- non-crystalline In-Ga oxide of metal composition In:Ga = 1:5, In atom (bonded to 6 O; 2.79 Å from the defect) at interstitial H (charge +1; as a hydroxyl; nearest metals Ga at 2.5 Å, In at 2.6 Å, Ga at 2.6 Å, Ga at 2.7 Å and In at 2.8 Å): LAK on r²SCAN geometries (remark: such values missed their lab check, which had only other elements; a learned potential made the glass) ¹¹⁵In C_Q 138 MHz
- hexagonal MoC [No. 187], vacancy-mediated Ge diffusion, substitutional on the Mo site, paired with V_Mo: optB86b-vdW on r²SCAN geometries (remark: not checked against measurements; activation energies built on it missed their lab check) migration barrier within the (001) plane 2.88 eV, upper limit on the migration energy for diffusion in all three dimensions 3.41 eV, highest saddle-point energy for solute jumps, relative to the most stable solute–vacancy pair 0.36 eV
- bare rutile TiO2(110), surface Ti atom (bonded to 5 O, and to Cl of the adsorbate; 1.3 Å below the adsorbate-free surface's top heavy atom; one of 3 alike) beside the adsorbed product of the step TiCl4 → TiCl3* + Cl*, coverage 0.87 per nm²: PBEsol ΔSCF on r²SCAN+rVV10 geometries (remark: its lab check passed, but had no case like this; the product may have lower forms; less sure, as electrons probably drifted into a level that the hole pulls down; less sure for a transition metal in a compound) Ti 2p3/2 CLS relative to the substrate component 0.10 eV
- Al3Sc [Pm-3m], Ga on Sc's site at the antiphase boundary on (111), with a shift of 1/2[1-10], relative to its site in the bulk: PBEsol on rescaled r²SCAN geometries (VASP) (remark: not checked against measurements; the reference site may not be converged) relative energy of the site adjacent to 11 Al and 1 Sc atoms at a distance of 1.2 Å from the middle of the fault -0.707 eV, relative energy of the site adjacent to 12 aluminum atoms at a distance of 3.5 Å from the middle of the fault -0.188 eV
- TiC [Fm-3m], Ge migration by the vacancy mechanism, on C's site, paired with a vacancy of C: PBEsol on r²SCAN geometries (remark: not checked against measurements; activation energies built on it missed their lab check) activation energy for migration in three dimensions 2.59 eV, highest saddle-point energy for solute jumps, relative to the most stable solute–vacancy pair 2.21 eV
- Ti on Ga's site with added H near the interface of amorphous HfO2 on amorphous InGaZnO4, 2.9 Å into the amorphous InGaZnO4 from interface 1: HSE06 (remark: one site in one model; shallow levels aren't counted) charge state stable throughout the band gap of amorphous InGaZnO₄ 2 e
- beta-Ga2O3 [C2/m], C on O's site next to C on O's site, charge +1, at a 3-fold site of O, Ci symmetry, local vibrational mode: the only one, mainly a stretch of C-C: r2SCAN (remark: its lab check passed, but had no case like this) harmonic vibrational frequency shift on substituting ¹³C for both ¹²C atoms of the defect -64.6 cm^-1
- clean InAs(001) with the β2(2×4) reconstruction, reaction Ga(CH3)3(g) → Ga(CH3)2* + CH3* (dissociative adsorption; Ga(CH3)2 goes to the As atom and CH3 to the In atom) at a threefold atom at the trench's edge and the dimer atom that it bears (bare In and bare As), 2.96 nm² simulation cell: RPBE//r²SCAN+rVV10 (remark: not checked against measurements) adsorption energy prior to reaction, negative for binding 0.25 eV, energy of the product relative to the separated reactants -0.15 eV
- reaction Ru(cymene)(chd)* → Ru(cyclo[C(C(CH3)2)CHCHC(CH3)CHCH])(chd)* + H* on Ru(0001) precovered with 5.0 O per nm², 1.59 nm² cell, chd: 1,3-cyclohexadiene, cymene: p-cymene: r²SCAN+rVV10//rev-vdW-DF2 (remark: the same calculation in rev-vdW-DF2 missed its lab check on clean surfaces' barriers) transition-state energy relative to the adsorbed reactant 0.37 eV, change in transition-state energy from the clean surface, with both energies relative to the gas 0.64 eV
- gas-phase dissociative ionization e⁻ + SeMe(NHtBu) → Se(NHtBu) + CH3⁺ + 2 e⁻: CCSD(T)//ωB97X-D3(BJ) (remark: not checked against measurements) thermodynamic energy threshold E_thr at 0 K 12.10 eV
- H-covered Ge(110) with one adatom bound to each topmost Ge, etch step (*Ge)(*GeH)2Ge• + SF4(g) → (*Ge)(*GeH)2GeF + SF3(g) (the dangling bond taking F from SF4), lateral cell size: 1.36 nm²: HSE06-D3(BJ)//r²SCAN+rVV10 (remark: not checked against measurements; a structure isn't fully relaxed) reaction energy from separated reactants to separated products -0.75 eV
- AlN(10-10) surface with each top-layer Al capped by one NH₂ and each top-layer N by one H, band of the rock of NH2 bonded to Al (mixed with the Al-N stretch of NH2 bonded to Al; 4 modes per cell) at the reacting site before the step N-H* + Hf(NMe2)4 → N-Hf(NMe2)3* + HNMe2, slab model with a cell area of 0.9 nm²: r²SCAN+rVV10 (remark: not checked against measurements; less sure, as it couples to atoms that were held) I_IR per cell (E ⊥ surface) 47 km/mol